PET-OMat-S+D3(BJ) (machine-learned potential) predicts that 1T-hafnium disulfide (P-3m1, no. 164) (-4.5% uniaxial strain along [11-20]) has a volume of 20.9 Å³/atom.
WC gives H6Rb3Rh (Fm-3m, no. 225) (-1.6% uniaxial strain along [110]) a volume of 15.9 Å³/atom.